{"compound": "ordered NiPtGe0.5Si1.5", "space_group": "Pm", "system": "superlattice, 2/2 stacking", "method": "PBEsol", "average distance between Ni and its 10 nearest neighbours [angstrom]": 2.533, "average distance between Pt and its 10 nearest neighbours [angstrom]": 2.649}
{"compound": "CuAu-ordered Ga2PAs", "space_group": "P-4m2", "method": "PET-OMAD-S (machine-learned potential)", "B_0 [GPa]": 71}
{"compound": "ordered Zr0.5Ti0.5", "space_group": "P-6m2", "system": "superlattice, 1/1 stacking", "method": "revPBE", "V/N [Å^3/atom]": 21}
{"compound": "BaSrCa2N2Cl2", "space_group": "R3m", "system": "1 + 1 superlattice", "method": "r2SCAN+rVV10", "V/N [Å^3/atom]": 22}
{"compound": "ordered ZrS1.5Te0.5", "space_group": "C2", "method": "r²SCAN", "average distance between Zr and its 4 nearest neighbours [angstrom]": 2.500}
{"compound": "ordered MoSTe0.5Se0.5", "space_group": "R3m", "system": "superlattice, 2/2 stacking", "method": "PET-OMat-S+D3(BJ) (machine-learned potential)", "VRH shear modulus G [GPa]": 36.19, "E_VRH [GPa]": 89.96, "elastic tensor component C11 [GPa]": 180.2, "elastic tensor component C12 [GPa]": 55.85, "elastic tensor component C13 [GPa]": 21.36, "elastic tensor component C33 [GPa]": 58.44}
{"compound": "TiSiGe2", "space_group": "P-4m2", "system": "3 + 3 superlattice", "method": "MACE-MPA-0 (machine-learned potential)", "formation energy [eV atom⁻¹]": 0.3}
{"compound": "TiTaW", "space_group": "Imma", "method": "PBEsol", "V/N [Å^3/atom]": 17}
{"compound": "S1 Te1 W1", "system": "free-standing 2D crystal, bilayer, one layer rotated by 180°, S directly above W", "method": "PBE+D3(BJ)", "remark": "doubtful: the gap is so narrow that the bands may be crossed or inverted", "theoretical smallest valence-to-conduction band gap at the same k-point [eV]": 0.553}
{"compound": "AlInGaP3", "space_group": "Pc", "system": "2 + 2 superlattice", "method": "MACE-MPA-0 (machine-learned potential)", "B_0 [GPa]": 81}
{"compound": "Co2 Fe1 Mn1 Ni2 Pt2", "space_group": "P4mm", "system": "superlattice, 1/1 stacking", "method": "PBE", "theoretical density [g/cm3]": 12.13, "⟨d_NN⟩ [angstrom]": 2.524, "unit-cell edge length a [angstrom]": 3.770, "cell length c [angstrom]": 7.092, "average distance between Fe and its 12 nearest neighbours [angstrom]": 2.604, "average distance between Mn and its 12 nearest neighbours [angstrom]": 2.628}
{"compound": "InGaSSe", "system": "sheet, two layers, turned 180°, S over Ga", "method": "r2SCAN+D3(BJ)", "theoretical smallest valence-to-conduction band gap at the same k-point [eV]": 1.697}